crystal; system; theory; remark; result
the reaction O3* → O2* + O* on Ir(111) precovered with 2.9 PF3 per nm²; 1.03 nm² cell; harmonic transition-state theory on r2SCAN+rVV10//rev-vdW-DF2; "the same calculation in rev-vdW-DF2 missed its lab check on clean surfaces' barriers; no saddle, as the path falls straight to the products"; "log10 of the reverse rate constant in s⁻¹ at 300 °C, per site at unit coverages -5.8; base-10 logarithm of the reaction probability per incident gas molecule at 300 °C, if not blocked by the layer 0.0"
the reaction SiH3CH3* → CH3* + SiH3* on Si-terminated Mo3Si(110) precovered with 8.9 Si per nm²; 1.35 nm² cell; harmonic transition-state theory on RPBE//rev-vdW-DF2; the surface itself rearranges; "log10 of the reverse rate constant in s⁻¹ at 300 °C, per site at unit coverages -11.3; reactive sticking coefficient at 300 °C (log10) -20.5"
CH₃CH₂I* → CH₂CH₂I* + H* on Mo(110) already carrying 2.9 × 10¹⁴ (CH₃)₃CN/cm²; 1.75 nm² cell; harmonic transition-state theory on RPBE//rev-vdW-DF2; "an adsorbed state may be short-lived; the barrier may be too high, as the path starts above the reactants' lowest state; the path may rise further; only an estimate, as no saddle converged; further bonds break past the saddle"; log10 of the reverse rate constant in s⁻¹ at 300 °C, per site at unit coverages 1.6
surface reaction NiCl₂* + Si* ⟶ NiCl* + SiCl* on the Ni(111) slab; -; harmonic transition-state theory on RPBE//rev-vdW-DF2; "the saddle is only one stage's, and another may be higher; DFT didn't follow the whole path"; log10 of the reverse rate constant in s⁻¹ at 300 °C, per site at unit coverages 9.6
HCHO* dissociating to HCO* + H* on Ru(0001) at 3.1 Me-amd/nm²; 1.59 nm² cell, Me-amd: N,N'-dimethylacetamidinate; harmonic transition-state theory on optB88-vdW//rev-vdW-DF2; "the same calculation in rev-vdW-DF2 missed its lab check on clean surfaces' barriers; an adsorbed state may be short-lived"; log10 of the reverse rate constant in s⁻¹ at 300 °C, per site at unit coverages 9.1
reaction Rh(cyclo[CCH2CH2CHCHCH2CH2CH])(EtCp)* → Rh(EtCp)* + cyclo[CCH2CH2CHCHCH2CH2CH]* on Rh(100); -; harmonic transition-state theory on rev-vdW-DF2; "this method missed its lab check on barriers; a much lower path may exist; DFT didn't follow the whole path; the saddle is mainly another motion than the bond's breaking"; log10 of the reverse rate constant in s⁻¹ at 300 °C, per site at unit coverages -3.1